When Ga3BAs4 (Cm, no. 8) is calculated with AM05, the volume per atom is 20 Å3/atom. We ran r²SCAN on Rb2MgHgF6 (Fm-3m, no. 225) and found that its volume per atom is 16 Å3/atom. We ran r²SCAN on Ga4AlAs3Sb2 (Imm2, no. 44) and found that its volume per atom is 25 Å3/atom. We ran r²SCAN on Cd2ZnHgTe4 (Pmm2, no. 25) and found that its volume per atom is 34 Å3/atom. We ran rVV10 on C7H5P (Pc, no. 7) (at 1 gigapascals) and found that its volume per atom is 11 Å3/atom. When V3RhPt4 (Amm2, no. 38) (at 12 gigapascals) is calculated with r²SCAN, the volume per atom is 14 Å3/atom. We ran PET-MAD-S 1.6 (machine-learned potential) on Mg2BeCd3Te6 (P3m1) (-1.5% biaxial strain in the (0001) plane) and found that its volume per atom is 32 Å3/atom. We ran GGA-PBEsol on CrFe5Pd (R3m, no. 160) and found that its volume per atom is 11 Å3/atom.